DFT results

We ran r2SCAN+rVV10 on a Si dangling bond (backed by two Si and one Ge, a centre of the Pb family) near the interface of SiO₂ on strained Si₀.₇₅Ge₀.₂₅(001), lattice-matched in-plane to Si (0.9 Å into the Si0.75Ge0.25 from interface 1, total charge 0, reaction: Si-H + H2S → Si-SH + H2) (remark: one path at one site in one model; not checked against measurements) and found that its transition-state energy relative to the isolated neutral passivated site and gas-phase H₂S is 1.57 eV.